First-principles data

compound	space group	system	functional	remark	highest phonon wavenumber at q = 0 (without LO–TO splitting) [1/cm]
H2HgF4	C2/m	at 3 GPa	r2SCAN+D3(BJ)	doubtful: two programs disagree under rVV10; without LO-TO splitting	2322
Pt₅GaP	P4/mmm	under uniaxial strain of -4.5% in the [110] direction	HSEsol	without LO-TO splitting	393